ScMnGe [P4/nmm]
functional: DFT (PBEsol)
bulk modulus B: 118 GPa

CdZnGe2As4 [I-4]
functional: vdW-DF3-opt2
atomic volume: 24.3 Å³/atom

MgVO3(110) slab [Cmcm], 14.0 Å thick film
functional: HSE06 hybrid DFT
total magnetic moment per atom: 0.20 Bohr magnetons per atom

TaWMo6 [P4/mmm], neutral missing Mo atom (site 1 of 3), vs. pure elements, 32 atoms/cell
functional: DFT (PBEsol)
E_f: 4.02 eV